Calculated properties

Crystal & System & Theory & Remark & Metastable (+6/+7) thermodynamic transition level above the valence band edge [eV] \\
\hline
m-hafnium oxide & complex of substitutional Sc on the Hf site and substitutional S on the O site & r2SCAN meta-GGA & the host may rearrange around S_O–Sc_Hf(+7); S_O–Sc_Hf(+7) may not be converged; a level of S_O–Sc_Hf may be missing & 0.69 \\